DFT (PBE) predicts that calcite CaCO3 (R-3c) has a hole mass (harmonic mean over directions) of 2.622 m_e.